Simulation summary

When an In atom (bonded to 5 O; 3.98 Å from the defect) at an O vacancy (charge 0; the missing O was bonded to 3 In and 1 Ga; nearest metals In at 1.7 Å, In at 2.3 Å, Ga at 2.5 Å, Ga at 2.8 Å and In at 2.8 Å) in amorphous In-Ga-Zn oxide (In:Ga:Zn = 2:3:1) is calculated with HSE06 on r2SCAN geometries (remark: such values missed their lab check, which had only other elements; a learned potential made the glass), the quadrupole coupling C_Q of ¹¹⁵In is 198 MHz. When the aqueous cleavage of the Zr-O bond of Zr(OH)3-OZr(OH)3 (a cluster model of ZrO2) by HF (6 further explicit waters, etchant at 1 mol/L, a path on which the metal first binds the new group) is calculated with r2SCAN-D4/SMD//B3LYP-D4 (remark: this method missed its lab check; the vibrations don't confirm a saddle; includes the metal's uptake of water; the metal may hold too few waters; forms with a further bridge, which can be much lower, were left out), the Gibbs energy of the fourth transition state relative to the separated reactants (Zr-O breaks, 25 °C) is -89.4 kJ/mol. When a vacuum-separated ZrO<sub>2</sub> (-111) slab containing 6 cation layers and constructed from the monoclinic structure (space group P21/c) (with 2 H2O taken up on each face, doped with 2 La for Zr and 1 O vacancy per 44 Å² cell, dopants in the outermost cation layer) is calculated with r2SCAN+rVV10 (remark: not checked against measurements; includes a lasting rearrangement of the host), the mean change on doping in the bond vectors of cation layer 1 (counted from the face near the dopants) is 0.52 Å, the mean change on doping in the bond vectors of cation layer 2 (counted from the face near the dopants) is 0.10 Å, the mean change on doping in the bond vectors of cation layer 3 (counted from the face near the dopants) is 0.03 Å, the mean change on doping in the bond vectors of cation layer 4 (counted from the face near the dopants) is 0.01 Å, the mean change on doping in the bond vectors of cation layer 5 (counted from the face near the dopants) is 0.00 Å and the mean change on doping in the bond vectors of cation layer 6 (counted from the face near the dopants) is 0.00 Å. We ran RPBE//rev-vdW-DF2 on the reaction N2H4* → NH2NH* + H* on Ru(10-15) precovered with 1.8 PhEt per nm² (1.69 nm² cell, PhEt: ethylbenzene) (remark: the clean surface's cell may differ in width) and found that its energy of the transition state less that on the clean surface, both relative to the gas is 0.41 eV. We ran r2SCAN+rVV10 on the band of the scissor of CH2 bonded to C and N (mixed with the antisymmetric deformation of CH3 bonded to C; the lower in wavenumber of 2 such; one mode per cell) at the reacting site before the step N-Hf(NH2)(NEtMe)2* + NH3 → N-Hf(NH2)2(NEtMe)* + HNEtMe (earlier: Hf(NEtMe)4 binds at N-H and loses NEtMe as HNEtMe, then NH3 replaces the grafted group's NEtMe with NH2, releasing HNEtMe) on NH<sub>2</sub>/NH-terminated β-Si<sub>3</sub>N<sub>4</sub>(0001) (6.0 NH<sub>2</sub> nm⁻², 6.0 NH nm⁻²) (1.5 nm² cell) and found that its share of the named motion in the band is 74 %. When a surface Zr atom (bonded to 6 O, and to S of the adsorbate; 1.1 Å below the adsorbate-free surface's top heavy atom) beside intact adsorbed H2S on bare monoclinic-phase ZrO<sub>2</sub> (-111) substrate (coverage 0.75 per nm²) is calculated with PBEsol ΔSCF on r2SCAN+rVV10 geometries (remark: its lab check passed, but had no case like this; its calibration, in a metal, may not carry over; at best metastable, as a reacted form is lower; less sure for a transition metal in a compound), the core-level Zr 3d5/2 binding energy (from the vacuum level of the adsorbate-free surface, calibrated to one measured line) is 186.56 eV. We ran r2SCAN meta-GGA on a Ga atom (bonded to 5 O; 3.54 Å from the defect) at an O vacancy (charge 0; the missing O was bonded to 1 In and 2 Ga; nearest metals Ga at 1.5 Å, In at 1.9 Å, Ga at 2.2 Å, Ga at 3.4 Å and Ga at 3.5 Å) in a-InGaZnO (In:Ga:Zn = 3:2:1) (remark: not checked against measurements; a learned potential made the glass; with the core hole its sign may differ) and found that its initial-state Ga 1s binding-energy shift (relative to its element's mean in the defect-free film) is -0.20 eV and its initial-state Ga 1s binding-energy shift (relative to the same atom without the defect) is -0.09 eV. When an ordered monolayer of the silanetriol C12H28O3Si (O-H* + R-Si(OH)3 → O-Si(OH)2R* + H2O, R = dodecyl) on α-quartz SiO2(10-10) with 7.6 vicinal silanols per nm² (3.82 molecules per nm², 1 per cell) is calculated with rev-vdW-DF2 (remark: not checked against measurements; the silanes aren't cross-linked), the reaction energy per molecule (from the uncoated surface and the gas, negative if favourable) is -1.55 eV and the reaction energy per area (from the uncoated surface and the gas, negative if favourable) is -5.9 eV/nm². When one H2 molecule in WO<sub>3</sub> in the amorphous state (at one cell's lowest site, centred 2.74 Å from the nearest atom of the undisturbed glass, closest contact H to O 2.68 Å) is calculated with rev-vdW-DF2 on r2SCAN+rVV10 geometries (remark: not checked against measurements; a learned potential made the glass; its cells are open ones, with large voids), the solution energy (from the free gas, negative if bound) is -0.14 eV. When a Ga atom (neighbours O at 1.85, 1.88 and 1.92 Å; H at 1.59 Å; nearest metal Ga at 3.16 Å; 1.59 Å from the defect) at an O vacancy holding one H (charge +1; as H on metal; the missing O was bonded to 2 Ga and 1 Zn; nearest metals Ga at 1.6 Å, Zn at 2.4 Å, Ga at 2.4 Å, Ga at 3.1 Å and Ga at 3.1 Å) in amorphous oxide of Ga and Zn in the atomic ratio 2:1 is calculated with r2SCAN ΔSCF (remark: not checked against measurements; a learned potential made the glass; without the cell's charged background, about 0.2 eV higher per unit of positive charge), the core-level Ga 2p binding-energy shift (relative to its element's mean in the defect-free film) is 0.56 eV. We ran G0W0@ωB97X-D3(BJ)//ωB97X-D3(BJ) on gaseous PBr (name: phosphorus monobromide) (remark: not checked against measurements) and found that its binding energy of occupied level 1 (counted from the highest, with levels of like energy grouped) is 9.3 eV, its binding energy of occupied level 2 (counted from the highest, with levels of like energy grouped) is 11.6 eV, its binding energy of occupied level 3 (counted from the highest, with levels of like energy grouped) is 12.1 eV, its binding energy of occupied level 4 (counted from the highest, with levels of like energy grouped) is 12.5 eV, its binding energy of occupied level 5 (counted from the highest, with levels of like energy grouped) is 12.9 eV and its binding energy of occupied level 6 (counted from the highest, with levels of like energy grouped) is 17.4 eV. When a lone Co adatom on the Ti-alloyed Cu(111) surface, with Ti in 25% of top-layer sites is calculated with transition-state theory on PBEsol with r2SCAN+rVV10's prefactor (remark: not checked against measurements; the adatom is metastable, as it's lower once it enters or rearranges the surface; functionals disagree on its spin; the added element's arrangement is assumed; the prefactor is assumed, and may be tenfold off), the rate per path of exchange with a surface atom (25 °C) is 0.0031 s⁻¹, the rate per path of exchange with a surface atom (100 °C) is 3.0 s⁻¹, the rate per path of exchange with a surface atom (250 °C) is 7600 s⁻¹ and the rate per path of exchange with a surface atom (400 °C) is 580000 s⁻¹. When thermal atomic layer deposition of Co on Co(0001) from Co<sub>2</sub>(CO)<sub>8</sub> and O<sub>3</sub>, with Co<sub>2</sub>(CO)<sub>8</sub> dosed first (doses: 10 Pa for 2 s then 100 Pa for 10 s, with 5 s purges) is calculated with a mean-field microkinetic model on rev-vdW-DF2 (worse than guessing on published processes) (remark: this model missed its lab check; the growth of metal is probably false, as such processes give oxides; may miss an oxide, with no Hubbard U; the model has no sink for the precursor's carbon, so any that stays limits growth; rests on which adsorbates are assumed to crowd each other; the film may be impure), the lowest temperature of the ALD window (scanned from 50 to 400 °C) is 50 °C. We ran r2SCAN meta-GGA on an O vacancy with one H 2.8 Å away (charge 0; as H on metal; the missing O was bonded to 1 Ga and 3 Zn; the metals nearest to the vacant site are Zn at 1.9 Å, In at 2.2 Å, Zn at 2.6 Å, Zn at 2.7 Å and Zn at 3.1 Å) in a-InGaZnO<sub>4</sub> (cooling rate 3 K/ps) (remark: not checked against measurements; a learned potential made the glass; it may ionize in a larger cell; this form is never the stable one in HSE06) and found that its standard deviation of the whole ESR pattern from In, Ga and H hyperfine splittings is 175.3 mT, its standard deviation of the whole ESR pattern from In, Ga and H hyperfine splittings (without the nucleus that adds most) is 19.9 mT and its participation ratio of the spin (as a share of a cell of about 170 atoms) is 0.073. We ran r2SCAN+rVV10 on a 5-layer stack of MoSe2 in AbA CaC AbA BcB CaC stacking (sites lettered from the bottom, anions in capitals) and found that its lattice constant (fixed at the lone layer's) is 3.302 Å, its electrostatic potential step (vacuum above minus below) is -99.8 mV and its out-of-plane 2D polarization (positive upward) is -0.884 pC/m. When the transition state of the gas-phase protolysis MoCp2Cl2 + HCOOH → Mo(HCOO)CpCl2 + CpH (singlet path) is calculated with ωB97X-D3(BJ), the Mo-C distance (breaking bond) is 2.17 Å, the Mo-C Mayer bond order (breaking bond) is 1.71, the H-O distance (breaking bond) is 1.33 Å, the H-O Mayer bond order (breaking bond) is 0.38, the Mo-O distance (forming bond) is 2.10 Å and the Mo-O Mayer bond order (forming bond) is 0.58. We ran ωB97M-V//ωB97X-D3(BJ) on the gas-phase reaction Rh(NH<sub>2</sub>)F<sub>5</sub> + NH<sub>3</sub> → Rh(NH<sub>2</sub>)<sub>2</sub>F<sub>4</sub> + HF (remark: this method missed its lab check on activation energies; spin-contaminated) and found that its activation enthalpy at 298 K (from separated reactants, quartet path) is -31.4 kJ/mol. We ran r2SCAN with a full core hole on an O atom (neighbours Zn at 1.96 Å (which has 4 O), In at 2.13 Å (5 O), In at 2.20 Å (6 O), Zn at 2.23 Å (5 O)) in amorphous oxide of In and Zn in the atomic ratio 1:5 (defect-free, quenched sample 5, 1 eV broadening, energy scale calibrated to ZnO's measured peak) (remark: such values missed their lab check; a learned potential made the glass) and found that its onset of the O K-edge absorption (where the cross-section reaches 0.25 Mb) is 531.31 eV, its centroid of the O K-edge absorption (over 528 to 548 eV) is 538.31 eV, its peak energy of the O K-edge absorption (1st of 3 peaks) is 532.6 eV, its peak energy of the O K-edge absorption (2nd of 3 peaks) is 540.5 eV and its peak energy of the O K-edge absorption (3rd of 3 peaks) is 547.4 eV. We ran HSE06 hybrid DFT on a Ge vacancy near the heterointerface of Si<sub>0.5</sub>Ge<sub>0.5</sub> coherently grown on Si(001) (7.7 Å into the Si0.5Ge0.5 from interface 1, at a site bonded to 3 Ge + 1 Si) (remark: one site in one model; a nearby site is lower; a lower state of another sort isn't counted; the defect moves or rebonds away from this site; this method missed its lab check) and found that its effective correlation energy U (charge -1) is 0.11 eV. We ran r2SCAN+rVV10 on the etch step (*Si)2SiF2 + F(g) → (*Si)SiF3 + *Si• (F• breaking the Si-Si back bond; once the site has reacted with 1 F2) on Si<sub>0.5</sub>Ge<sub>0.5</sub>(100)-(2×1), with one F on each dimer atom (at a site where one Si atom starts bonded to F at 1.59, F at 1.59, Si at 2.34, Si at 2.35 Å, 1.22 nm² cell) (remark: not checked against measurements; its electronic state is in doubt; one random arrangement of the alloy) and found that its reaction energy (from the separated reactants to the product) is -4.04 eV. We ran PW6B95-D3(BJ)//ωB97X-D3(BJ) on the product complex of the gas-phase abstraction Ni(tmeda)Cl2 + Cl → Ni(CH3N(CH3)CH2CHN(CH3)CH3)Cl2 + HCl (doublet; tmeda: tetramethylethylenediamine) (remark: not checked against measurements; spin-contaminated) and found that its enthalpy at 298 K relative to the separated reactants is -115.7 kJ/mol. When the elementary step Al(CH<sub>3</sub>)<sub>2</sub>Cl* → Al(CH<sub>3</sub>)<sub>2</sub>* + Cl* on RhAl(110) (Al/Rh termination, F precoverage 11.9 nm⁻²) (1.01 nm² cell) is calculated with rev-vdW-DF2 (remark: this method missed its lab check on clean surfaces' barriers; the layer has a lower arrangement that the search missed; the surface itself rearranges; may include a further rebuilding of the surface; any barrier to entering the layer is left out), the energy of the transition state relative to the gas-phase reactant is -1.49 eV. When an O atom (bonded to 2 Ga and 1 Zn; 2.81 Å from the defect) at interstitial H (charge -1; as H on metal; nearest metals Zn at 1.6 Å, Ga at 1.9 Å, Ga at 3.0 Å, Ga at 3.1 Å and Ga at 3.2 Å) in a-InGaZnO (In:Ga:Zn = 1:2:1) is calculated with HSE06 on r2SCAN geometries (remark: such values missed their lab check; a learned potential made the glass; usually not the lowest form at this charge), the quadrupole coupling C_Q of ¹⁷O is 5.28 MHz. We ran r2SCAN meta-GGA on ZnTe (space group F-43m) doped with P to 1.1×10²¹ cm⁻³ (6.25% substitution of Te) (periodic array of neutral dopants, at the undoped r2SCAN+rVV10 lattice, no spin-orbit coupling) (remark: not checked against measurements) and found that its Fermi level below the valence band edge is 0.239 eV and its Fermi level below the conduction band edge is 2.046 eV.